DFT results

Co₃Sc₂Si (P6₃/mmc) was studied in r²SCAN, where its single-axis rms displacement u_rms (Sc, 0 K) equals 0.045 Å, its single-axis rms displacement u_rms (Co, 0 K) equals 0.040 Å and its single-axis rms displacement u_rms (Si, 0 K) equals 0.048 Å. Within r²SCAN, Ni2Zn3Si (Fd-3m) is found to have a single-axis rms displacement u_rms (Ni, 0 K) of 0.040 Å, a single-axis rms displacement u_rms (Zn, 0 K) of 0.047 Å and a single-axis rms displacement u_rms (Si, 0 K) of 0.048 Å. Within r²SCAN, BaO₆Pt₂ (P3̄1m) is found to have a single-axis rms displacement u_rms (Ba, 0 K) of 0.040 Å, a single-axis rms displacement u_rms (Pt, 0 K) of 0.029 Å and a single-axis rms displacement u_rms (O, 0 K) of 0.058 Å. Within r2SCAN+rVV10, SrCa3Se4 (Cmmm) is found to have a single-axis rms displacement u_rms (Sr, 0 K) of 0.042 Å, a single-axis rms displacement u_rms (Ca, 0 K) of 0.052 Å and a single-axis rms displacement u_rms (Se, 0 K) of 0.043 Å. BaCu2Se2 (I4/mmm) was studied in r²SCAN, where its single-axis rms displacement u_rms (Ba, 0 K) equals 0.044 Å, its single-axis rms displacement u_rms (Cu, 0 K) equals 0.060 Å and its single-axis rms displacement u_rms (Se, 0 K) equals 0.045 Å. Within r2SCAN+rVV10, BaYAgTe2Se (Cmcm) is found to have a single-axis rms displacement u_rms (Ag, 0 K) of 0.048 Å, a single-axis rms displacement u_rms (Ba, 0 K) of 0.041 Å, a single-axis rms displacement u_rms (Y, 0 K) of 0.042 Å, a single-axis rms displacement u_rms (Te, 0 K) of 0.039 Å and a single-axis rms displacement u_rms (Se, 0 K) of 0.043 Å. Ru₂SiZr (Fm3̄m) was studied in r²SCAN, where its single-axis rms displacement u_rms (Ru, 0 K) equals 0.031 Å, its single-axis rms displacement u_rms (Zr, 0 K) equals 0.031 Å and its single-axis rms displacement u_rms (Si, 0 K) equals 0.050 Å. Y6UO12 (R-3) was studied in r²SCAN, where its single-axis rms displacement u_rms (Y, 0 K) equals 0.035 Å, its single-axis rms displacement u_rms (U, 0 K) equals 0.024 Å and its single-axis rms displacement u_rms (O, 0 K) equals 0.057 Å. Within r2SCAN+rVV10, K₃S₄Ta (Pnma) is found to have a single-axis rms displacement u_rms (K, 0 K) of 0.069 Å, a single-axis rms displacement u_rms (Ta, 0 K) of 0.037 Å and a single-axis rms displacement u_rms (S, 0 K) of 0.064 Å. CaGa2Se2S2 (Cccm) was studied in r²SCAN, where its single-axis rms displacement u_rms (Ca, 0 K) equals 0.063 Å, its single-axis rms displacement u_rms (Ga, 0 K) equals 0.044 Å, its single-axis rms displacement u_rms (Se, 0 K) equals 0.044 Å and its single-axis rms displacement u_rms (S, 0 K) equals 0.055 Å. Within r2SCAN+U, NiPdV2O8 (P-3m1) is found to have a single-axis rms displacement u_rms (Ni, 0 K) of 0.041 Å, a single-axis rms displacement u_rms (Pd, 0 K) of 0.030 Å, a single-axis rms displacement u_rms (V, 0 K) of 0.037 Å and a single-axis rms displacement u_rms (O, 0 K) of 0.059 Å. Within r²SCAN, Al₂Ga₂GeO₈ (C2/m) is found to have a single-axis rms displacement u_rms (Ga, 0 K) of 0.035 Å, a single-axis rms displacement u_rms (Al, 0 K) of 0.042 Å, a single-axis rms displacement u_rms (Ge, 0 K) of 0.033 Å and a single-axis rms displacement u_rms (O, 0 K) of 0.050 Å. Within r²SCAN, lutetium oxysulphide (P3̄m1) is found to have a single-axis rms displacement u_rms (Lu, 0 K) of 0.029 Å, a single-axis rms displacement u_rms (O, 0 K) of 0.052 Å and a single-axis rms displacement u_rms (S, 0 K) of 0.047 Å. LiSSeY (R3m) was studied in r²SCAN, where its single-axis rms displacement u_rms (Li, 0 K) equals 0.119 Å, its single-axis rms displacement u_rms (Y, 0 K) equals 0.041 Å, its single-axis rms displacement u_rms (Se, 0 K) equals 0.043 Å and its single-axis rms displacement u_rms (S, 0 K) equals 0.053 Å. Within r²SCAN, InO₆Y₃ (Cmc2₁) is found to have a single-axis rms displacement u_rms (Y, 0 K) of 0.035 Å, a single-axis rms displacement u_rms (In, 0 K) of 0.036 Å and a single-axis rms displacement u_rms (O, 0 K) of 0.056 Å. Sc3MgN (Pm-3m) was studied in r²SCAN, where its single-axis rms displacement u_rms (Sc, 0 K) equals 0.046 Å, its single-axis rms displacement u_rms (Mg, 0 K) equals 0.055 Å and its single-axis rms displacement u_rms (N, 0 K) equals 0.057 Å. Ca₂O₅Te (C2/c) was studied in r²SCAN, where its single-axis rms displacement u_rms (Ca, 0 K) equals 0.047 Å, its single-axis rms displacement u_rms (Te, 0 K) equals 0.028 Å and its single-axis rms displacement u_rms (O, 0 K) equals 0.057 Å. ordered PtSe₀.₂₅S₀.₇₅ (P4̄m2) was studied in r²SCAN, where its single-axis rms displacement u_rms (Pt, 0 K) equals 0.030 Å, its single-axis rms displacement u_rms (Se, 0 K) equals 0.034 Å and its single-axis rms displacement u_rms (S, 0 K) equals 0.041 Å. Within r2SCAN+U, B₂Ba₂NiO₆ (C2/m) is found to have a single-axis rms displacement u_rms (Ba, 0 K) of 0.037 Å, a single-axis rms displacement u_rms (Ni, 0 K) of 0.042 Å, a single-axis rms displacement u_rms (B, 0 K) of 0.053 Å and a single-axis rms displacement u_rms (O, 0 K) of 0.060 Å. AuORb (I4/mmm) was studied in r²SCAN, where its single-axis rms displacement u_rms (Rb, 0 K) equals 0.051 Å, its single-axis rms displacement u_rms (Au, 0 K) equals 0.037 Å and its single-axis rms displacement u_rms (O, 0 K) equals 0.062 Å. CaCrLaO₆Ti (Pc) was studied in r2SCAN+U, where its single-axis rms displacement u_rms (Ca, 0 K) equals 0.049 Å, its single-axis rms displacement u_rms (La, 0 K) equals 0.033 Å, its single-axis rms displacement u_rms (Cr, 0 K) equals 0.035 Å, its single-axis rms displacement u_rms (Ti, 0 K) equals 0.037 Å and its single-axis rms displacement u_rms (O, 0 K) equals 0.056 Å. BaHg2O2Cl2 (P4/mbm) was studied in r²SCAN, where its single-axis rms displacement u_rms (Ba, 0 K) equals 0.042 Å, its single-axis rms displacement u_rms (Hg, 0 K) equals 0.038 Å, its single-axis rms displacement u_rms (O, 0 K) equals 0.061 Å and its single-axis rms displacement u_rms (Cl, 0 K) equals 0.065 Å. Within r²SCAN, Mn2Ge (P63/mmc) is found to have a single-axis rms displacement u_rms (Mn, 0 K) of 0.046 Å and a single-axis rms displacement u_rms (Ge, 0 K) of 0.042 Å. NiPt5 (Cmmm) was studied in r²SCAN, where its single-axis rms displacement u_rms (Ni, 0 K) equals 0.043 Å and its single-axis rms displacement u_rms (Pt, 0 K) equals 0.029 Å.